DFT results

r2SCAN meta-GGA gives wurtzite InP in P63mc a density of 4.70 g/cm³, an energy above competing phases of -277 meV/atom and a cohesive energy of 3.27 eV/atom. Experimentally, InP (F-43m) has a cohesive energy of 155 kcal/mol, or 3.36 eV per atom (four-coordinate structure). Experimentally, InP (cubic -43m, F-43m) has a density of 4.787 g/cm³. r2SCAN meta-GGA gives FeRh4 in I4/m, #87 a density of 11.49 g/cm³, a cohesive energy of 5.35 eV/atom and a states at Fermi level of 1.08 per eV per atom. r²SCAN+rVV10 predicts that Y2ZnO2Cl4 in P-4m2, #115 has a density of 3.89 g/cm³, an energy above competing phases of 23 meV/atom and a cohesive energy of 5.16 eV/atom. r²SCAN+U gives CdCrO3 in Pnma, #62 a density of 6.80 g/cm³. r²SCAN+D4 gives OH2ICl in Cm a density of 2.90 g/cm³. DFT (PBE) predicts that AcCdTl in P-62m, #189 has a density of 9.61 g/cm³, a cohesive energy of 2.49 eV/atom and a states at Fermi level of 0.29 per eV per atom. r2SCAN meta-GGA predicts that As4O4Cl12 in P-1, #2 has a density of 2.61 g/cm³, an energy above competing phases of 11 meV/atom and a cohesive energy of 2.69 eV/atom. r2SCAN meta-GGA gives FeCr3O6 in R3, #146 a density of 5.24 g/cm³, an energy above competing phases of 15 meV/atom and a cohesive energy of 5.45 eV/atom. r²SCAN+rVV10 gives Cd2V2O7 in C2/m a density of 4.78 g/cm³, an energy above competing phases of 6 meV/atom and a cohesive energy of 5.15 eV/atom. r2SCAN meta-GGA gives CaVHO2 in C2/c a density of 3.92 g/cm³ and a cohesive energy of 5.22 eV/atom. r²SCAN+rVV10 gives CrVI6 in Fdd2, #43 a density of 5.21 g/cm³ and a cohesive energy of 2.85 eV/atom. r2SCAN meta-GGA predicts that Al3PSe3 in Pmm2, #25 has a density of 3.49 g/cm³ and a cohesive energy of 4.03 eV/atom.